hexagonal boron nitride (0001) on a zirconium molybdate (20-1) substrate / r²SCAN+rVV10 / work of separation 0.234 J/m2 / shortest film–substrate distance 2.94 Å / interface dipole Δ -0.173 eV
Pmc21 InGaN2(110) [wurtzite (10-10)] on P63/mmc YCuO2(10-10) / r²SCAN+rVV10 / work of separation 1.17 J/m2 / shortest film–substrate distance 2.32 Å / interface dipole Δ -0.0667 eV